Simulation summary

Q: What does DD-PBE0 give for Cl on O's site in amorphous In-Ga-Zn oxide (In:Ga:Zn = 2:1:1) (at an O site originally bonded to Ga at 1.84 Å, Zn at 1.86 Å, In at 2.14 Å) (remark: a learned potential made the glass; not checked against measurements; one site in one model; includes a lasting rearrangement of the glass)?
A: The ΔE_rxn of O vacancy filling (½Cl2 reference, charge 0 → +1, EF = EC, negative when favored) is -2.00 eV and the ΔE_rxn of O vacancy filling (½Cl2 reference, charge +2 → +1, EF = EC, negative when favored) is -2.25 eV.

Q: What does DD-PBE0 give for low-density amorphous InGaZnO4 (5.53 g/cm³) with one O atom replaced by Cl (O site coordinated by two Zn (2.07, 2.17 Å) and two In (2.09, 2.15 Å) in the pristine host) (remark: a learned potential made the glass; not checked against measurements; one site in one model)?
A: The ΔE_rxn of O vacancy filling (½Cl2 reference, charge 0 → +1, EF = EC, negative when favored) is -1.15 eV and the ΔE_rxn of O vacancy filling (½Cl2 reference, charge +2 → +1, EF = EC, negative when favored) is -2.36 eV.

Q: What does DD-PBE0 give for nitrogen incorporated in place of oxygen in an amorphous Ga-Zn-O network (Ga-to-Zn ratio of 5 to 1) (O site originally coordinated by two Ga at 1.84 and 1.86 Å and one Zn at 2.03 Å) (remark: a learned potential made the glass; not checked against measurements, and a related check on crystals missed; one site in one model)?
A: The ΔE_rxn of O vacancy filling (½N2 reference, charge 0 → -1, EF = EC, negative when favored) is -1.30 eV and the ΔE_rxn of O vacancy filling (½N2 reference, charge +2 → -1, EF = EC, negative when favored) is -4.12 eV.

Q: What does HSE06 give for fluorine incorporated in place of oxygen in an amorphous In-Ga-O network (In-to-Ga ratio of 2 to 1) (on a host O site, original nearest neighbours Ga (1.92 Å), Ga (1.93 Å), In (2.12 Å) and In (2.17 Å)) (remark: a learned potential made the glass; not checked against measurements; one site in one model)?
A: The ΔE_rxn of O vacancy filling (½F2 reference, charge 0 → +1, EF = EC, negative when favored) is -4.83 eV and the ΔE_rxn of O vacancy filling (½F2 reference, charge +2 → +1, EF = EC, negative when favored) is -4.33 eV.

Q: What does DD-PBE0 give for fluorine incorporated in place of oxygen in an amorphous Ga-Zn-O network (Ga-to-Zn ratio of 1 to 5) (site average) (remark: a learned potential made the glass; not checked against measurements)?
A: The ΔE_rxn of O vacancy filling (½F2 reference, charge 0 → +1, EF = EC, negative when favored) is -3.58 eV and the ΔE_rxn of O vacancy filling (½F2 reference, charge +2 → +1, EF = EC, negative when favored) is -5.33 eV.

Q: What does DD-PBE0 give for fluorine incorporated in place of oxygen in an amorphous In-Zn-O network (In-to-Zn ratio of 1 to 3) (at the oxygen position bound to zinc at 1.95, 1.98 and 2.01 Å and to indium at 2.22 Å before defect formation) (remark: a learned potential made the glass; not checked against measurements; one site in one model)?
A: The ΔE_rxn of O vacancy filling (½F2 reference, charge 0 → +1, EF = EC, negative when favored) is -4.14 eV and the ΔE_rxn of O vacancy filling (½F2 reference, charge +2 → +1, EF = EC, negative when favored) is -5.71 eV.

Q: What does HSE06 give for a substitutional nitrogen impurity (N_O) in amorphous In2O3 (O site, first-shell In at 2.12, 2.13, 2.26 and 2.36 Å in the undefected cell) (remark: a learned potential made the glass; not checked against measurements, and a related check on crystals missed; one site in one model)?
A: The ΔE_rxn of O vacancy filling (½N2 reference, charge 0 → -1, EF = EC, negative when favored) is 0.94 eV and the ΔE_rxn of O vacancy filling (½N2 reference, charge +2 → -1, EF = EC, negative when favored) is 1.40 eV.

Q: What does DD-PBE0 give for F on O's site in amorphous In-Zn oxide (In:Zn = 5:1) (at an O site originally bonded to Zn at 1.90 Å, In at 2.09 Å, In at 2.22 Å) (remark: a learned potential made the glass; not checked against measurements; one site in one model)?
A: The ΔE_rxn of O vacancy filling (½F2 reference, charge 0 → +1, EF = EC, negative when favored) is -6.21 eV and the ΔE_rxn of O vacancy filling (½F2 reference, charge +2 → +1, EF = EC, negative when favored) is -3.76 eV.

Task: estimate the HISS result for a substitutional nitrogen impurity (N_O) in amorphous In-Ga-Zn-O of composition In:Ga:Zn = 1:3:2 (threefold O site in the pristine host, with Ga at 1.87 Å and In at 2.07 and 2.07 Å) (remark: a learned potential made the glass; not checked against measurements, and a related check on crystals missed; one site in one model).
Answer: ΔE_rxn of O vacancy filling (½N2 reference, charge 0 → -1, EF = EC, negative when favored) 0.41 eV and ΔE_rxn of O vacancy filling (½N2 reference, charge +2 → -1, EF = EC, negative when favored) -1.91 eV

Q: What does HISS give for F on O's site in amorphous In-Ga-Zn oxide (In:Ga:Zn = 1:1:4) (at an O site originally bonded to Ga at 1.82 Å, Zn at 1.89 Å, Zn at 1.92 Å) (remark: a learned potential made the glass; not checked against measurements; one site in one model)?
A: The ΔE_rxn of O vacancy filling (½F2 reference, charge 0 → +1, EF = EC, negative when favored) is -4.48 eV and the ΔE_rxn of O vacancy filling (½F2 reference, charge +2 → +1, EF = EC, negative when favored) is -5.92 eV.

Task: estimate the HISS result for fluorine incorporated in place of oxygen in an amorphous In-Ga-O network (In-to-Ga ratio of 1 to 5) (in place of an O atom that had three Ga nearest neighbors at 1.85, 1.90 and 1.91 Å) (remark: a learned potential made the glass; not checked against measurements; one site in one model).
Answer: ΔE_rxn of O vacancy filling (½F2 reference, charge 0 → +1, EF = EC, negative when favored) -3.64 eV and ΔE_rxn of O vacancy filling (½F2 reference, charge +2 → +1, EF = EC, negative when favored) -4.99 eV

Task: estimate the r2SCAN result for a substitutional nitrogen impurity (N_O) in amorphous In-Ga-Zn-O of composition In:Ga:Zn = 1:4:1 (in place of an O atom that had three Ga nearest neighbors at 1.80, 1.81 and 2.03 Å) (remark: a learned potential made the glass; not checked against measurements, and a related check on crystals missed; one site in one model).
Answer: ΔE_rxn of O vacancy filling (½N2 reference, charge 0 → -1, EF = EC, negative when favored) 1.04 eV and ΔE_rxn of O vacancy filling (½N2 reference, charge +2 → -1, EF = EC, negative when favored) -0.47 eV

Q: What does DD-PBE0 give for nitrogen incorporated in place of oxygen in an amorphous In-Ga-O network (In-to-Ga ratio of 1 to 2) (in place of an O atom that had three Ga nearest neighbors at 1.88, 1.91 and 1.95 Å) (remark: a learned potential made the glass; not checked against measurements, and a related check on crystals missed; one site in one model)?
A: The ΔE_rxn of O vacancy filling (½N2 reference, charge 0 → -1, EF = EC, negative when favored) is -1.42 eV and the ΔE_rxn of O vacancy filling (½N2 reference, charge +2 → -1, EF = EC, negative when favored) is -2.37 eV.

Task: estimate the HSE06 (relaxed in HSE06) result for fluorine incorporated in place of oxygen in an amorphous Ga-Zn-O network (Ga-to-Zn ratio of 1 to 1) (original O-site coordination: 1 Ga + 3 Zn at 1.91, 1.98, 2.00 and 2.02 Å, respectively) (remark: a learned potential made the glass; not checked against measurements; one site in one model).
Answer: ΔE_rxn of O vacancy filling (½F2 reference, charge 0 → +1, EF = EC, negative when favored) -4.68 eV and ΔE_rxn of O vacancy filling (½F2 reference, charge +2 → +1, EF = EC, negative when favored) -4.05 eV

Task: estimate the HISS result for N on O's site in amorphous In-Ga-Zn oxide (In:Ga:Zn = 2:1:3) (at an O site originally bonded to Ga at 1.86 Å, Zn at 1.99 Å, Zn at 2.07 Å, In at 2.24 Å) (remark: a learned potential made the glass; not checked against measurements, and a related check on crystals missed; one site in one model).
Answer: ΔE_rxn of O vacancy filling (½N2 reference, charge 0 → -1, EF = EC, negative when favored) -0.57 eV

Q: What does r2SCAN give for a substitutional chlorine impurity (Cl_O) in amorphous In-Ga-Zn-O of composition In:Ga:Zn = 10:1:1 (site average) (remark: a learned potential made the glass; not checked against measurements; the sites that gave a value needn't be typical)?
A: The ΔE_rxn of O vacancy filling (½Cl2 reference, charge 0 → +1, EF = EC, negative when favored) is -2.17 eV and the ΔE_rxn of O vacancy filling (½Cl2 reference, charge +2 → +1, EF = EC, negative when favored) is -1.49 eV.